Computed values

[DFT-HSE06] Mg5ZnO6 [P4/mmm, No. 123], Ag substituting for Zn (Ag_Zn), on 1 of 4 sublattice sites (remark: doubtful): total spin moment per cell = 0.000 μB, largest atomic spin magnetic moment = 0.000 μB
[DFT-PBEsol] RbUO3 [Pm-3m], Cs substituting for Rb, 1 in 7: total spin moment per cell = 7 μB, largest atomic spin magnetic moment = 0.854 μB
[WC] Li2TeI6, neutral Li-on-Te antisite (Li_Te) in a sheet, 63 atoms per supercell: total spin moment per cell = 3 μB, largest atomic spin magnetic moment = 0.189 μB
[SCAN] Ga3Al3PAs5 [P1, No. 1], neutral Ga vacancy (V_Ga) (site 2 of 3), 24 atoms per supercell (remark: doubtful: the moment doesn't fit the electron count, so bands are partly filled on this k-mesh): total spin moment per cell = 0.729 μB, largest atomic spin magnetic moment = 0.210 μB
[r2SCAN+D3(BJ)] CsVF3 [Pm-3m, No. 221], neutral F vacancy (Vac_F), 40 atoms per supercell: total spin moment per cell = 1 μB, largest atomic spin magnetic moment = 2.598 μB
[DFT-r2SCAN] chalcopyrite ZnSiP2 [I-42d], Ru substituting for Zn, 6.25% Ru: total spin moment per cell = 2 μB, largest atomic spin magnetic moment = 0.864 μB
[DFT-r2SCAN] MnFe2Co8Ni [Cmm2, No. 35], neutral Co vacancy (V_Co) (next to 11 Co and 1 Ni), 36 atoms per supercell (remark: doubtful: the cells may differ in a second way, such as a distortion that only some of them made, so their differences needn't come from the stated change): total spin moment per cell = 72.02 μB
[PBEsol+U] GdH2O2Cl [P21/m, No. 11], neutral Gd vacancy (V_Gd), 24 atoms per supercell: total spin moment per cell = 22 μB, largest atomic spin magnetic moment = 6.857 μB
[r2SCAN+rVV10] D019 Ni3In, As substituting for Ni (As_Ni), on 1 of 18 sublattice sites (remark: doubtful): total spin moment per cell = 0.000 μB
[DFT-r2SCAN] rutile SnO2 [P42/mnm, No. 136], P substituting for O (P_O), doped with 6.25% phosphorus: total spin moment per cell = 1 μB, largest atomic spin magnetic moment = 0.525 μB
[DFT-r2SCAN] BaLaNO [R3m, No. 160], Gd substituting for La (Gd_La), on 1 of 7 sublattice sites: total spin moment per cell = 7 μB, largest atomic spin magnetic moment = 6.955 μB
[r2SCAN+D3(BJ)] NbSeBr3 [P2/c, No. 13], neutral Nb vacancy (V_Nb), 40 atoms per supercell: total spin moment per cell = 1 μB, largest atomic spin magnetic moment = 0.359 μB
[DFT-PBEsol] y-Y2Si2O7, Fe substituting for Si (Fe_Si) (site 1 of 2), on 1 of 8 sublattice sites: total spin moment per cell = 4 μB, largest atomic spin magnetic moment = 2.750 μB
[DFT-HSE06] Mn4BeSn7 [Imm2], far pair (remark: doubtful): total spin moment per cell = 26.87 μB
[DFT-HSE06] stannite Cu2ZnSnSe4, Hf substituting for Cu (Hf_Cu), on 1 of 8 sublattice sites (remark: doubtful): total spin moment per cell = 0.250 μB, largest atomic spin magnetic moment = 0.111 μB
[DFT-HSE06] Be4CoAl [F-43m], Ni substituting for Co, 1 in 8 (remark: doubtful): total spin moment per cell = 0.250 μB, largest atomic spin magnetic moment = 0.040 μB
[DFT-r2SCAN] GeSb4S7 [P21/m, No. 11], P substituting for S (P_S) (site 6 of 7), on 1 of 28 sublattice sites (remark: doubtful): total spin moment per cell = 0.971 μB
[vdW-DF-cx] chalcopyrite CuAlS2, Au substituting for Al (Au_Al), on 1 of 8 sublattice sites (remark: doubtful): total spin moment per cell = 0.001 μB
[DFT-PBEsol] Ni2SiO4 [Fd-3m, No. 227], Pd substituting for Ni (Pd_Ni), on 1 of 8 sublattice sites (remark: doubtful): total spin moment per cell = 12 μB
[BEEF-vdW] CoTeBr [Cm, No. 8], I substituting for Te (I_Te), on 1 of 12 sublattice sites: total spin moment per cell = 1 μB, largest atomic spin magnetic moment = 0.809 μB
[DFT (LDA)] Ba2TeS4 [P21/m, No. 11], P substituting for S (P_S) (site 1 of 3), on 1 of 16 sublattice sites: total spin moment per cell = 0.990 μB, largest atomic spin magnetic moment = 0.467 μB
[PBEsol+D3] Mg6SSe5 [C2/m], Sb substituting for S, 1 in 4 (remark: doubtful): total spin moment per cell = 0.292 μB, largest atomic spin magnetic moment = 0.115 μB
[TASK] K2SiH6 [P-3m1], neutral K vacancy, 54-atom cell: total spin moment per cell = 0.992 μB, largest atomic spin magnetic moment = 0.013 μB
[PBEsol+U] Ba2TiO4 [P21/c, No. 14], Lu substituting for Ti (Lu_Ti), on 1 of 4 sublattice sites: total spin moment per cell = 0.999 μB, largest atomic spin magnetic moment = 0.418 μB
[r2SCAN+D4] wurtz-stannite Cu2CdSiS4, Sb substituting for Cd (Sb_Cd), on 1 of 4 sublattice sites: total spin moment per cell = 1 μB, largest atomic spin magnetic moment = 0.283 μB
[DFT-r2SCAN] ilmenite ZnSnO3, vanadium substituting for Zn, doped with 25% vanadium: total spin moment per cell = 2.906 μB, largest atomic spin magnetic moment = 2.288 μB
[vdW-DF] Li5GaS4 [P21/m, No. 11], I substituting for S (I_S) (site 1 of 3), on 1 of 16 sublattice sites: total spin moment per cell = 1 μB, largest atomic spin magnetic moment = 0.308 μB
[PBEsol+D3(BJ)] In3GaAl4P8 [Pm, No. 6], neutral P vacancy (V_P) (site 2 of 8), 32 atoms per supercell (remark: doubtful): total spin moment per cell = 0.087 μB, largest atomic spin magnetic moment = 0.007 μB
[DFT-r2SCAN] SiO2 [Pmma], N substituting for O (site 2 of 4), 1 in 24: total spin moment per cell = 1 μB, largest atomic spin magnetic moment = 0.604 μB
[DFT (LDA)] In2GaAlAs4 [I-42m, No. 121], Pb substituting for Ga (Pb_Ga), on 1 of 5 sublattice sites (remark: doubtful): total spin moment per cell = 0.198 μB, largest atomic spin magnetic moment = 0.018 μB
[SCAN+rVV10] half-Heusler TiFeTe, Cl substituting for Te (Cl_Te), on 1 of 16 sublattice sites: total spin moment per cell = 1 μB, largest atomic spin magnetic moment = 0.118 μB
[DFT (LDA)] KMnCl3 [I4/mcm, No. 140], neutral Mn vacancy (V_Mn), 30 atoms per supercell: total spin moment per cell = 3 μB, largest atomic spin magnetic moment = 4.224 μB